formula, space group, system, theory, result
Ga4GeAs2Te (103), No. 121, -, r²SCAN+rVV10, surface energy γ 0.80 J m-2
schafarzikite-type zinc antimonite, -, -, HSE06, calculated minimum direct band gap 3.66 eV
TlMgCa, No. 189, -, r2SCAN, magnetic moment 0.00 μB/atom
PtAg8, I4/mmm, (110) surface, r2SCAN, surface energy γ 1.03 J m-2